Calculated properties

PBE predicts that Zn2SSe (P-4m2) (at 3 GPa) has a lowest optical phonon at the zone centre (negative if imaginary) of 65.21 cm⁻¹ and a mean electronic relative permittivity of 6.535.
PBEsol predicts that YSc₂In₂N₅ (R3̄m) (+1.6% (0001) biaxial strain) has a volume of 12.6 Å³ per atom.